When N_O in amorphous In-Ga-Zn-O (In:Ga:Zn = 2:1:1) (on O site, pre-defect bond distances 1.97 Å to Zn and 2.16/2.18/2.26 Å to In, E_C − E_F = 0, w.r.t. ½N₂ and ½O₂) is calculated with DD-PBE0 (remark: a learned potential made the glass; not checked against measurements, and a related check on crystals missed; one site in one model), the formation energy (charge +1) is 6.34 eV and the formation energy (charge -1) is 3.71 eV.
When interstitial N₂ in an amorphous In–Ga–Zn oxide with atomic ratio In:Ga:Zn = 4:2:3 (next to a void, where at charge 0 it settles as molecular N₂, both N atoms lacking metal bonds, Fermi level at the bottom of the conduction band, N₂ gas as the reference state) is calculated with HSE06 (relaxed in HSE06) (remark: a learned potential made the glass; not checked against measurements; without dispersion; one site in one model), the formation energy (charge 0) is 2.35 eV.
When MoO2(CH3C(O)CHC(CH2)O)(acac) adsorbed on Mo(321) (acac: acetylacetonate) is calculated with RPBE//rev-vdW-DF2 (remark: the same calculation in rev-vdW-DF2 missed its lab check), the formation energy (against Mo(s), CH4(g), H2O(g) and H2(g)) is 8.71 eV.
When SiCl3 adsorbed on Si-terminated tetragonal MoSi2(112) precovered with 3.2 CH per nm² (simulation cell of 1.24 nm² in the surface plane) is calculated with r2SCAN+rVV10//rev-vdW-DF2 (remark: the same calculation in rev-vdW-DF2 missed its lab check on clean surfaces), the formation energy (against HCl(g), SiH4(g) and H2(g)) is -3.89 eV.
We ran DFT-r2SCAN on a substitutional chlorine impurity (Cl_O) in amorphous InGaZnO₄ prepared by melt quenching at 270 K/ps (Fermi level at E_c, reference states 1/2 Cl₂ and 1/2 O₂, first shell of the O site before defect formation: Ga 1.83 Å, Zn 2.02 Å, In 2.14 Å, In 2.21 Å) (remark: a learned potential made the glass; not checked against measurements; one site in one model; in a larger cell the conduction band may take its electrons; includes a lasting rearrangement of the glass) and found that its formation energy (charge -1) is 3.74 eV.
When a self-adatom on Ru(0001) precovered with 5.9 I atoms nm⁻² (simulation cell of 1.02 nm² in the surface plane) is calculated with r2SCAN+rVV10//rev-vdW-DF2 (remark: the same calculation in rev-vdW-DF2 missed its lab check on clean surfaces), the formation energy (against Ru(s)) is 1.52 eV and the change in adsorption energy from the clean surface (positive if weaker) is 0.15 eV.
We ran r2SCAN+rVV10//rev-vdW-DF2 on CH₃CHCH₃ on the silicon-terminated (021) surface of C49-phase TiSi₂ (lattice parameters a < c < b) (remark: the same calculation in rev-vdW-DF2 missed its lab check) and found that its formation energy (against CH4(g) and H2(g)) is 1.22 eV.
When the RhCl₂/Rh(211) adsorption system is calculated with r2SCAN+rVV10//rev-vdW-DF2 (remark: the same calculation in rev-vdW-DF2 missed its lab check; the slab's lower magnetic state isn't used), the formation energy (against Rh(s), HCl(g) and H2(g)) is -2.80 eV.
We ran HISS on the F_O defect in a-In-Ga-O (In/Ga = 1/2) (n-type limit (E_F at the CBM), ½F₂ and ½O₂ reservoirs, O site with pre-defect bonds Ga–O 1.90, 1.90, 1.97 Å and In–O 2.54 Å) (remark: a learned potential made the glass; not checked against measurements; one site in one model; includes a lasting rearrangement of the glass) and found that its formation energy (charge -1) is 2.26 eV.
We ran RPBE on a monovacancy in cubic Ir (Fm-3m) (in a larger periodic cell containing 256 sites) (remark: the same calculation in r2SCAN missed its lab check on diffusion in compounds, but not in pure metals) and found that its formation energy is 1.53 eV.
We ran rev-vdW-DF2 on Ni(PF3) adsorbed on Al/Ni-terminated NiAl(110) (remark: this method missed its lab check) and found that its formation energy (against Ni(s), HF(g), PH3(g) and H2(g)) is -1.84 eV.
When interstitial H near the interface of Si3N4 on the polar faces of GaN (0.9 Å into the amorphous Si3N4 from interface 2, the N face, (000-1), of GaN against Si3N4, bonded to 1 N at charge +1, bonded to 1 Si at charge -1, Fermi level at the VBM of GaN, against H2 molecules) is calculated with HISS (remark: one site in one model; not checked against measurements), the formation energy (charge +1) is -3.79 eV, the formation energy (charge 0) is 1.44 eV and the formation energy (charge -1) is 3.14 eV.
We ran optB88-vdW//rev-vdW-DF2 on atomic Si adsorbed on Si-terminated CoSi2(111) precovered with 16.1 Si per nm² (simulation cell of 1.49 nm² in the surface plane) (remark: the same calculation in rev-vdW-DF2 missed its lab check on clean surfaces) and found that its formation energy (against SiH4(g) and H2(g)) is 0.39 eV.
We ran DFT-r2SCAN on absorbed moisture (a single H2O, molecular or as two -OH groups) in amorphous indium-gallium-zinc oxide with a metal atom ratio of 2:1:3 (at a site beside a void where it rests at charge 0 as two hydroxyls, with O bonded to Zn at 1.92 Å, Zn at 2.01 Å, In at 2.25 Å, and O bonded to Zn at 1.92 Å, Zn at 2.06 Å, Zn at 2.20 Å, Fermi level at the conduction band minimum, against water vapour) (remark: a learned potential made the glass; not checked against measurements, and a related check on crystals missed; without dispersion; one site in one model) and found that its formation energy (charge 0) is -0.81 eV.
We ran optB88-vdW//rev-vdW-DF2 on the CH₃N(C)CH₂CNC/Ni(111) adsorption system (remark: the same calculation in rev-vdW-DF2 missed its lab check) and found that its formation energy (against CH4(g), NH3(g) and H2(g)) is 6.75 eV.
When molecular O₂ at an interstitial site in a-In-Zn-O (In:Zn atomic ratio 2:1) (at a site beside a void where it rests at charge 0 as a triplet O2 molecule, with O bonded to Zn at 2.20 Å, and O bonded to Zn at 2.22 Å, Fermi level at the conduction band minimum, against O2 gas) is calculated with HISS (remark: a learned potential made the glass; not checked against measurements, and a related check on crystals missed; without dispersion; one site in one model; includes a lasting rearrangement of the glass), the formation energy (charge -1) is 0.06 eV.
When the AlI₂/Cu(111) adsorption system is calculated with r2SCAN+rVV10//rev-vdW-DF2 (remark: the same calculation in rev-vdW-DF2 missed its lab check), the formation energy (against Al(s), HI(g) and H2(g)) is -3.71 eV.
When CH₃CH₂CH adsorbed on CoSi(100) exposing both Co and Si atoms is calculated with r2SCAN+rVV10//rev-vdW-DF2 (remark: the same calculation in rev-vdW-DF2 missed its lab check; the slab's lower magnetic state isn't used), the formation energy (against CH4(g) and H2(g)) is 1.89 eV.
When F on O's site in amorphous In-Ga-Zn oxide (In:Ga:Zn = 5:1:3) (at an O site originally bonded to Zn at 2.06 Å, In at 2.09 Å, In at 2.12 Å, In at 2.46 Å, Fermi level at the conduction band minimum, against ½F2 and ½O2) is calculated with HISS (remark: a learned potential made the glass; not checked against measurements; one site in one model), the formation energy (charge +1) is -1.20 eV and the formation energy (charge -1) is 0.29 eV.
We ran DFT-r2SCAN on interstitial O in amorphous In-Zn oxide (In:Zn = 1:1) (at a site where it rests at charge 0 as a peroxide ion, with O bonded to Zn at 2.04 Å, In at 2.21 Å, Zn at 2.27 Å, and O bonded to Zn at 2.07 Å, In at 2.17 Å, Zn at 2.28 Å, Fermi level at the conduction band minimum, against ½O2) (remark: a learned potential made the glass; not checked against measurements, and a related check on crystals missed; a single hole may be bound too weakly; one site in one model) and found that its formation energy (charge -1) is 0.12 eV.
We ran HSE06 (relaxed in HSE06) on the Cl_O defect in a-In-Zn-O (In/Zn = 5/1) (averaged across sites, E_F at the CBM, relative to half the Cl₂ and half the O₂ energies) (remark: a learned potential made the glass; not checked against measurements; some sites trap no further electrons) and found that its formation energy (charge +1) is 0.89 eV.
We ran rev-vdW-DF2 on SiFN(CH₃)₂ on the Si-terminated (111) surface of NiSi₂ (remark: this method missed its lab check) and found that its formation energy (against CH4(g), NH3(g), SiH4(g), HF(g) and H2(g)) is -0.53 eV.
When CH₃C(CH)NCCHN adsorbed on CoAl(110) exposing both Al and Co atoms is calculated with optB88-vdW//rev-vdW-DF2 (remark: the same calculation in rev-vdW-DF2 missed its lab check), the formation energy (against CH4(g), NH3(g) and H2(g)) is 5.47 eV.
We ran DD-PBE0 on O interstitial in amorphous In-Ga-Zn-O (In:Ga:Zn = 4:1:1) (at a site where it rests at charge 0 as a peroxide ion, with O bonded to In at 2.16 Å, In at 2.18 Å, and O bonded to Zn at 2.07 Å, In at 2.32 Å, In at 2.40 Å, Fermi level at the conduction band minimum, against ½O2) (remark: a learned potential made the glass; not checked against measurements, and a related check on crystals missed; one site in one model) and found that its formation energy (charge 0) is 0.71 eV and its formation energy (charge -2) is -1.78 eV.